DFT results

Compound & Space group & Case & Method & γ$_{surf}$ [J m-2] \\
\hline
tetragonal CrB(101) & - & terminated by Cr over B and Cr & r2SCAN & 3.75 \\
SrAu2Ge2 & I4/mmm & (103) surface, ending in Au over Ge & r2SCAN & 0.61 \\
BaV(PO$_{4}$)$_{2}$(100) & C2/m, #12 & terminated by O over O & r2SCAN+U & 0.84 \\
CsAgBr$_{2}$(021) & Cmcm, #63 & terminated by Cs over Br & r2SCAN+rVV10 & 0.33 \\
YGaF$_{6}$(110) & Fm$\bar{3}$m, #225 & terminated by 2 F over YGaF$_{2}$ & r2SCAN & 1.24 \\
SrPd3O4 & Pm-3n & (100) surface, ending in half a plane of SrPd2 over PdO4 & r2SCAN & 1.62 \\
MoAl$_{12}$(110) & Im$\bar{3}$, #204 & terminated by half a layer of Al over 2 Al and 2 Al & r2SCAN & 1.18 \\
chalcopyrite CdSiAs$_{2}$(001) & - & terminated by half a layer of As over CdSi & r2SCAN & 0.87 \\
CeIr$_{2}$Si(103) & I4$_{1}$/amd, #141 & terminated by Ce over Ir, Ce and Si & r2SCAN & 1.88 \\
Ca$_{2}$ZnSbN(001) & P4/mmm, #123 & terminated by half a layer of ZnSb over Ca$_{2}$N & r2SCAN & 0.79 \\
Na$_{2}$Zn$_{2}$O$_{3}$(010) & P2$_{1}$/c, #14 & terminated by Na over Zn & r2SCAN & 0.94 \\
ScSnO$_{2}$(10$\bar{1}$1) & R$\bar{3}$m, #166 & terminated by half a layer of Sn over O & r2SCAN & 1.02 \\
tetragonal SrSnO$_{3}$(100) & I4/mcm, #140 & terminated by O over SrSnO & r2SCAN & 1.35 \\
Cu$_{3}$PSe$_{2}$S$_{2}$(100) & Pmn2$_{1}$, #31 & terminated by half a layer of Cu over S & r2SCAN & 0.42 \\
SrAg2V4O12 & P4/nbm & (111) surface, ending in 2 O (out of 3 O) over half a plane of Ag, 2 O, O (out of 3 O) and 4 V & r2SCAN & 0.50 \\
VS & P63/mmc & (10-12) surface, ending in S over 2 V & r2SCAN & 1.22 \\